First-principles data

PdIr (P4/mmm, no. 123)
functional: RPA@r²SCAN
formation energy per atom: 0.18 eV/atom

Li3Zn (Fm-3m)
functional: r2SCAN meta-GGA
formation energy per atom: -0.08 eV/atom

Cu4NiRu (P4/mmm, no. 123)
functional: r²SCAN+rVV10
formation energy per atom: 0.14 eV/atom

CuAu2AgIn (P3m1)
functional: SevenNet-0 (machine-learned potential)
formation energy per atom: -0.03 eV/atom

InPSSe3 (P1, no. 1)
functional: r²SCAN-L
formation energy per atom: -0.36 eV/atom

stannite copper cadmium germanium selenide (I-42m, no. 121)
functional: DFT-LDA
remark: doubtful: it includes the strain energy of another functional's geometry
formation energy per atom: -0.30 eV/atom

ordered Mg0.2Zn0.8O (R-3m, no. 166)
functional: SevenNet-0 (machine-learned potential)
formation energy per atom: -1.62 eV/atom

Al3N2P (P3m1)
functional: HSE06 hybrid DFT
formation energy per atom: -0.93 eV/atom

Zn3CdBe4Te8 (P3m1, no. 156)
functional: rSCAN
remark: doubtful: it includes the strain energy of another functional's geometry
formation energy per atom: -0.47 eV/atom

CsBa2NaCl6 (R3, no. 146)
functional: r2SCAN meta-GGA
formation energy per atom: -2.56 eV/atom

ZnCd2HgS3Se (Pm)
functional: HSE06 hybrid DFT
formation energy per atom: -0.67 eV/atom

ordered PbSe0.25Te0.75 (P4/mmm, no. 123)
functional: DFT (PBEsol)
formation energy per atom: -0.40 eV/atom

CuLuSe2 (R-3m, no. 166)
functional: DFT-LDA
formation energy per atom: -0.97 eV/atom

Zn2Ag2Cu2Y (Imm2, no. 44)
functional: AM05
remark: doubtful: it includes the strain energy of another functional's geometry
formation energy per atom: -0.18 eV/atom

Cd3PbS4 (Cm, no. 8)
functional: PET-OMAD-S (machine-learned potential)
formation energy per atom: -0.54 eV/atom

Au8WTa (Cmmm, no. 65)
functional: HSE06 hybrid DFT
formation energy per atom: 0.08 eV/atom

Cu3Ag2Ir (P2/m, no. 10)
functional: DFT (PBEsol)
formation energy per atom: 0.18 eV/atom

Mg2GeSe4 (I-42m, no. 121)
functional: DFT (PBEsol)
formation energy per atom: -0.77 eV/atom

InAl2Rh3 (P4/mmm, no. 123)
functional: DFT (PBEsol)
formation energy per atom: -0.86 eV/atom

ZnCdMgTe3 (R3m, no. 160)
functional: r²SCAN-L
formation energy per atom: -0.67 eV/atom

In2LaSbTe6 (Pm, no. 6)
functional: r2SCAN meta-GGA
remark: doubtful: it includes the strain energy of another functional's geometry
formation energy per atom: -0.67 eV/atom

Ta2AuSi (P4/mmm)
functional: DFT (PBEsol)
formation energy per atom: -0.23 eV/atom

Ti3Si4C7 (R3m)
functional: r²SCAN+rVV10+SOC
formation energy per atom: -0.27 eV/atom

Sn3Mg4GeN8 (P1, no. 1)
functional: r²SCAN+SOC
remark: doubtful: it includes the strain energy of another functional's geometry
formation energy per atom: -0.55 eV/atom

Cu2GdMg (Fm-3m, no. 225)
functional: SevenNet-l3i5 (machine-learned potential)
formation energy per atom: -0.19 eV/atom

ZnSbP (P3m1, no. 156)
functional: rVV10
formation energy per atom: 0.12 eV/atom

RbKAuAs (P21/m)
functional: DFT-LDA
remark: doubtful: it includes the strain energy of another functional's geometry
formation energy per atom: -0.50 eV/atom

Mo4HfSe9Te (P3m1, no. 156)
functional: r2SCAN meta-GGA
remark: doubtful: it includes the strain energy of another functional's geometry
formation energy per atom: -0.57 eV/atom

LiBSnO4 (I-4)
functional: MACE-MPA-0+D3(BJ) (machine-learned potential)
formation energy per atom: -2.17 eV/atom

Bi2Ba2O2Te2S (C2/m, no. 12)
functional: r2SCAN meta-GGA
formation energy per atom: -1.63 eV/atom

SnThLi2Se4 (P2/m, no. 10)
functional: r²SCAN+SOC
formation energy per atom: -1.37 eV/atom

Al2In2Sr2Te5Se3 (P1, no. 1)
functional: r2SCAN meta-GGA
formation energy per atom: -1.10 eV/atom